lithium manganese oxide (Li3MnO4) (space group Pmn2_1, No. 31) by r²SCAN+U -> valence band edge splitting ΔEv between spin channels 1.24 eV, E_CBM(opposite spin) − E_CBM 0.90 eV
Ac2TeSe2 (space group P-3m1, No. 164) by r²SCAN+rVV10 -> Ac–Se nearest-neighbor distance 3.03 Å, Ac–Te nearest-neighbor distance 3.56 Å
protactinium uranium oxide (PaU2O8) (space group Pmma, No. 51) by DFT-r2SCAN -> U–O nearest-neighbor distance 2.05 Å, Pa–O nearest-neighbor distance 2.08 Å
Ag-Zn compound Ag7Zn (space group Fm-3m, No. 225) by DFT-r2SCAN -> ⟨V_Bader⟩(Ag) 17.3 Å³, ⟨V_Bader⟩(Zn) 14.3 Å³